Compound	Space group	Functional	Result
Al1 Ga2 N4 Sc1	No. 111	PET-OMat-S (machine-learned potential)	cell volume per atom 12 Å^3/atom
As1 Eu2 Fe4 P3	No. 38	PBEsol	lowest zone-center optical phonon frequency (negative if imaginary) 106.7 cm^-1